{"compound": "Mg1 O3 Zn2", "space_group": "Cmc21, orthorhombic", "system": "Cmc21 ordering, 56% unlike pairs", "method": "SevenNet-l3i5+D3(BJ) (machine-learned potential)", "E_rel (reference: Cmc21 ordering, 33% unlike pairs) [meV per atom]": -1.764}